Computed values

Formula & Space group & Theory & Remark & Mixing enthalpy with respect to P4mm Ti2Rh5Cu2Al5 and P4mm Nb2Rh5Cu2Al5 [meV per atom] \\
\hline
TiNbRh5Cu2Al5 & P4mm & r2SCAN & doubtful: it includes the strain energy of another functional's geometry & 6.117 \\